Simulation summary

optPBE-vdW gives WP2 (C2/m) an average DOS within approximately ±0.4 eV of the Fermi level of 0.330 states/eV per atom.

rev-vdW-DF2 predicts that Zr4O4Te3S (I4mm) has a calculated electronic band gap of 0.69 eV.

HSE06 hybrid DFT gives Ti5C3P2 (R-3m) an average DOS within approximately ±0.4 eV of the Fermi level of 0.321 states/eV per atom.

DFT (PBEsol) gives V4CrFe3 (P4/mmm) a unit cell dimension a of 2.852 angstrom and a c lattice constant of 11.31 angstrom.

r2SCAN meta-GGA gives NbGe2 (P3212) an average DOS within approximately ±0.4 eV of the Fermi level of 0.333 states/eV per atom.

HSE06 hybrid DFT gives C substituting for N (site 6 of 8) in Ga7AlN8 (P3m1) (4.17% C) a calculated ε(lowest unoccupied) − ε(highest occupied) of 0.000 eV.

HSE06 hybrid DFT predicts that a (001)-oriented IrCs2OCl5 surface (Cmcm) (d_slab = 8.6 Å) has a magnetic moment per atom of 0.22 Bohr magnetons per atom.

WC gives a (110) thin film of Cd2Sr (roughly 11 Å in thickness, outermost Cd sites occupied by Ag) an average DOS within approximately ±0.2 eV of the Fermi level of 0.714 states/eV per atom.

TM predicts that neutral niobium on the tantalum site (Nb_Ta) in NbTaCN (P63mc) (32-atom supercell, referenced to the pure elements) (remark: doubtful: it includes the strain energy of another functional's geometry) has a formation enthalpy of -0.06 eV.

HSE06 hybrid DFT predicts that a (100)-oriented AlFe2LaO6 surface (Imm2) (d_slab = 8.4 Å) has a calculated electronic band gap of 2.10 eV.

DFT-LDA predicts that a (100)-oriented Al2ZnW surface (I-4m2) (d_slab = 5.5 Å) has a calculated electronic band gap of 0.00 eV.

r2SCAN meta-GGA predicts that Mn substituting for Nb in Nb2V3Al (P63/mmc) (1 in 12) has an average DOS within approximately ±0.4 eV of the Fermi level of 1.020 states/eV per atom, a spin polarization near the Fermi level of -1.29 %, a total magnetic moment per cell of 1.297 Bohr magnetons and a maximum local spin moment of 3.646 Bohr magnetons.